Calculated properties

When TiTa2Co9 in P4/mmm (at 7.5 GPa) is calculated with DFT (PBEsol), the dilatation ΔV/V is -2.660 %.

When HfWVC3 in P-3m1 (at 15 GPa) is calculated with DFT (PBE), the dilatation ΔV/V is -4.519 %.

We ran DFT (r2SCAN) on LuYAl2O6 in R32 (at 6 GPa) and found that its dilatation ΔV/V is -2.609 %.

We ran rev-vdW-DF2 on ZnSnS2 in P-6m2 (at 1.5 GPa) and found that its dilatation ΔV/V is -6.470 %.

When Pd2Ge in P63/mmc (at 10 GPa) is calculated with DFT (PBEsol), the dilatation ΔV/V is -4.805 %.

We ran DFT (PBEsol) on Pb2Si3CGe4 in R3m (at 4.5 GPa) and found that its dilatation ΔV/V is -6.138 %.

We ran DFT (r2SCAN) on Mg4CBr4 in I4/mmm (at 3 GPa) and found that its dilatation ΔV/V is -4.649 %.

When CsInHf2O6 in P4/mmm (at 3 GPa) is calculated with DFT (PBE), the dilatation ΔV/V is -1.954 %.

We ran DFT (PBEsol) on Ga5Al2SbAs6 in R3m (at 8 GPa) and found that its dilatation ΔV/V is -9.299 %.

We ran DFT (PBEsol) on Sr2ZrTiO6 in P4/mmm (at 2 GPa) and found that its dilatation ΔV/V is -1.131 %.

We ran rev-vdW-DF2 on PbSi5C5Sn in P3m1 (at 4 GPa) and found that its dilatation ΔV/V is -4.455 %.

We ran DFT (PBEsol) on HfZr2O6 in I4/mmm (at 6 GPa) and found that its dilatation ΔV/V is -2.175 %.

When NiCuAl6 in P-6m2 (at 6 GPa) is calculated with DFT (LDA), the dilatation ΔV/V is -5.111 %.

When Cs2AuBiBr6 in P4/mmm (at 4 GPa) is calculated with DFT (PBEsol), the dilatation ΔV/V is -10.84 %.

We ran rev-vdW-DF2 on AuTlAsCl in P3m1 (at 3 GPa) and found that its dilatation ΔV/V is -11.06 %.

When TaPbSe2 in P-6m2 (at 2 GPa) is calculated with DFT (PBEsol), the dilatation ΔV/V is -2.708 %.

When BaAl4 in I4/mmm (at 6 GPa) is calculated with DFT (PBEsol), the dilatation ΔV/V is -8.789 %.

We ran DFT (PBEsol) on TiTaNb2N4 in P4/mmm (at 4.5 GPa) and found that its dilatation ΔV/V is -1.314 %.

We ran DFT (PBE) on MgZnO2 in P3m1 (at 10 GPa) and found that its dilatation ΔV/V is -6.849 %.

We ran DFT (r2SCAN) on GeBi2S2Te2 in I-4m2 (at 6 GPa) and found that its dilatation ΔV/V is -9.287 %.

We ran DFT (PBEsol) on Sn6PAs3 in R-3m (at 1 GPa) and found that its dilatation ΔV/V is -1.973 %.

We ran DFT (PBE) on ZnHfP2 in R3m (at 2 GPa) and found that its dilatation ΔV/V is -2.959 %.

We ran DFT (PBEsol) on Li2Cd2NAs in R3m (at 15 GPa) and found that its dilatation ΔV/V is -14.60 %.

When Ce2YScO6 in P3m1 (at 8 GPa) is calculated with DFT (PBEsol), the dilatation ΔV/V is -5.142 %.